Simulation summary

| formula | space group | system | method | result |
|---|---|---|---|---|
| MgLaScCd | F-43m | +2% uniaxial strain along [100], other dimensions held | SevenNet-0 (machine-learned potential) | energy relative to the unstrained cell 2.228 meV/atom; uniaxial stress, positive in tension 1.308 GPa |
| Au4La | #139 | - | hybrid DFT (HSE06) | lowest optical phonon at the zone centre (negative if imaginary) 15.04 cm⁻¹ |
| KNaTiF6 | P312 | +3% biaxial strain in the (10-10) plane | DD-RSH-CAM | calculated smallest direct gap 12.67 eV |
| ordered GdAs0.2Sb0.8 | #139 | cell parameters taken from Y5AsSb4 | DFT (r2SCAN) | density of states within about 0.2 eV of the Fermi level 0.101 states/eV per atom; spin polarisation near the Fermi level 31.00 %; largest spin moment on one atom 6.796 μB |
| GaPd2Mg6 | #164 | - | TM | volume 17.7 Å³/atom |
| CV2 | P-3m1 | +2.4% uniaxial strain along [11-20] | MS-B86bl | density of states within about 0.2 eV of the Fermi level 0.492 states/eV per atom; mean Fermi velocity 3.057 10⁵ m/s; energy relative to the unstrained cell 3.607 meV/atom; uniaxial stress, positive in tension 3.073 GPa |
| inverse Heusler Mn2RuSn | F-43m | -1% biaxial strain in the (111) plane | DFT (r2SCAN) | lowest optical phonon at the zone centre (negative if imaginary) 146.2 cm⁻¹ |
| Al3CoPt2 | #123 | uniaxial [110] strain of +0.75% | HISS | lowest optical phonon at the zone centre (negative if imaginary) 52.23 cm⁻¹ |
| Ni2TaGe3 | #123 | - | hybrid DFT (HSE06) | volume 14.3 Å³/atom |
| CuNi2Ru | #187 | - | hybrid DFT (HSE06) | lowest optical phonon at the zone centre (negative if imaginary) 91.32 cm⁻¹ |
| VNi2Si2 | I4/mmm | on the lattice of TaNi2Si2 | HSE12s | net magnetic moment 0.26 μB/atom |
| AlZnNi3Ca | #10 | uniaxial [100] strain of -0.5% | HISS | volume 14.8 Å³/atom |
| PtSnS4 | #164 | uniaxial [1-100] strain of +1.5% | PBEsol on HSE06 bands + spin-orbit coupling | electron mobility at 300 K (mean over directions) 118.1 cm²/(V s); electron mobility at 300 K (along the stress) 165.0 cm²/(V s); electron mobility at 300 K (across the stress, on average) 94.60 cm²/(V s); hole mobility at 300 K (mean over directions) 19.58 cm²/(V s); hole mobility at 300 K (along the stress) 12.59 cm²/(V s); hole mobility at 300 K (across the stress, on average) 23.07 cm²/(V s) |
| ScNaSe2 | #160 | - | hybrid DFT (HSE06) | calculated band gap 2.25 eV |
| RhLiSe2 | #160 | - | hybrid DFT (HSE06) | calculated smallest direct gap 2.061 eV |
| AlPt2Hf2Sb | #122 | - | DFT (r2SCAN) | mean electron effective mass 0.74 m_e |